Calculated properties

When the (101) face of SrSc2In3 intermetallic (P4/mmm, #123) (film 13.8 angstroms in thickness) is calculated with GAM, the DOS within ~0.2 eV of E_F is 0.906 states/eV per atom.